Task: estimate the r²SCAN result for a thin (0001)-oriented layer of IrZn₂Ge (~8 Å thick, indexed on the ordered crystal's axes, outermost Zn replaced by Hg).
Answer: density of states within about 0.2 eV of the Fermi level 0.449 states/eV per atom

Task: estimate the BEEF-vdW result for YTi₂Co₃ (P4/mmm, #123).
Answer: density of states within about 0.2 eV of the Fermi level 0.903 states/eV per atom

Task: estimate the PBEsol result for a (010) slab of Ag₂Cu₃In (Cm, #8) (6.1 Å thick layer).
Answer: density of states within about 0.2 eV of the Fermi level 0.334 states/eV per atom

Q: What does HSE06 give for Fe₂Co₃ (R-3m, #166)?
A: The density of states within about 0.2 eV of the Fermi level is 0.296 states/eV per atom, the spin polarisation near the Fermi level is -27.93 % and the largest spin moment on one atom is 3.127 μB.

Task: estimate the HSEsol+SOC result for a (110) slab of NbW₂Mo (Fm-3m, #225) (6.7 Å thick layer).
Answer: density of states within about 0.2 eV of the Fermi level 0.810 states/eV per atom

Q: What does r²SCAN give for a (100) slab of CaAuGa (Imm2, #44) (4.5 Å thick layer)?
A: The density of states within about 0.2 eV of the Fermi level is 0.527 states/eV per atom.

Q: What does PBEsol give for Na6CdGe2 (C2/m)?
A: The density of states within about 0.2 eV of the Fermi level is 0.138 states/eV per atom, the shear modulus (Hill average) is 8.72 GPa, the Young's modulus (Hill average) is 22.41 GPa, the Poisson's ratio (Hill average) is 0.284, the longitudinal speed of sound in a polycrystal is 3.209 km/s and the transverse speed of sound in a polycrystal is 1.762 km/s.

Task: estimate the PBEsol result for a (100) slab of ScMn₂Al₅ (I4/mmm, #139) (9.8 Å thick layer).
Answer: density of states within about 0.2 eV of the Fermi level 0.630 states/eV per atom, spin polarisation near the Fermi level -10.29 % and largest spin moment on one atom 3.089 μB

Task: estimate the r²SCAN result for a (110) slab of Pt₃Ag₇ (Pmm2, #25) (6.9 Å thick layer).
Answer: density of states within about 0.2 eV of the Fermi level 0.557 states/eV per atom

Task: estimate the HSE06 result for a (11-20) slab of AgZnGa (P3m1, #156) (7.3 Å thick layer).
Answer: density of states within about 0.2 eV of the Fermi level 0.330 states/eV per atom

Q: What does HSE06 give for a (0001) slab of Sc₄Pd₂Al (R-3m, #166) (7.3 Å thick layer)?
A: The density of states within about 0.2 eV of the Fermi level is 0.584 states/eV per atom.

Task: estimate the r²SCAN result for the (100) surface of LaCoSb2 (P4/nmm) (10.9 Å film).
Answer: density of states within about 0.2 eV of the Fermi level 0.566 states/eV per atom, spin polarisation near the Fermi level -31.02 % and largest spin moment on one atom 1.514 μB

Task: estimate the r²SCAN result for a (100) slab of LaFe₂PN (Cmcm, #63) (3.7 Å thick layer).
Answer: density of states within about 0.2 eV of the Fermi level 0.667 states/eV per atom

Q: What does r²SCAN give for a (100) slab of La₃Ni₇Cu₂ (C2/m, #12) (8.2 Å thick layer)?
A: The density of states within about 0.2 eV of the Fermi level is 0.627 states/eV per atom.

Q: What does r2SCAN-L give for MgScAu₂ (Fm-3m, #225)?
A: The density of states within about 0.2 eV of the Fermi level is 0.531 states/eV per atom and the mean Fermi velocity is 7.044 10⁵ m/s.

Q: What does PBEsol give for Hf₂MoSi₂ (P4/mbm, #127)?
A: The density of states within about 0.2 eV of the Fermi level is 0.316 states/eV per atom, the shear modulus (Hill average) is 120.9 GPa, the Young's modulus (Hill average) is 298.2 GPa, the elastic constant C11 is 339.6 GPa, the elastic constant C12 is 132.8 GPa and the elastic constant C13 is 116.4 GPa.

Task: estimate the PBEsol result for a (100) slab of Ta₃NbV (C2/m, #12) (19.8 Å thick layer).
Answer: density of states within about 0.2 eV of the Fermi level 1.420 states/eV per atom

Task: estimate the optB88-vdW result for IrPt (R-3m, #166).
Answer: density of states within about 0.2 eV of the Fermi level 1.284 states/eV per atom and mean Fermi velocity 4.504 10⁵ m/s

Q: What does HSE06 give for a (110) slab of Pd₂Au₆Al (C2/m, #12) (8.7 Å thick layer)?
A: The density of states within about 0.2 eV of the Fermi level is 0.324 states/eV per atom.

Q: What does r2SCAN+SOC give for a (10-10) slab of Sc₃Ru₂PdIn₃ (P-62m, #189) (19.8 Å thick layer)?
A: The density of states within about 0.2 eV of the Fermi level is 0.684 states/eV per atom.

Q: What does PBEsol give for NbRh (P2₁/m, #11)?
A: The density of states within about 0.2 eV of the Fermi level is 0.829 states/eV per atom and the mean Fermi velocity is 4.263 10⁵ m/s.

Q: What does r²SCAN give for the (001) surface of Ru5PdGa6 (Immm) (12.7 Å film)?
A: The density of states within about 0.2 eV of the Fermi level is 0.813 states/eV per atom.

Q: What does HSEsol give for a (100) slab of Fe₂PdNi (I4/mmm, #139) (7.2 Å thick layer) (remark: doubtful: the cells may be in different spin or electronic states, so their differences needn't come from the stated change)?
A: The density of states within about 0.2 eV of the Fermi level is 0.333 states/eV per atom and the spin polarisation near the Fermi level is -39.28 %.

Task: estimate the SCAN+rVV10 result for a (100) slab of CaRhGeSi₂ (I4mm, #107) (8.3 Å thick layer) (remark: doubtful).
Answer: density of states within about 0.2 eV of the Fermi level 0.480 states/eV per atom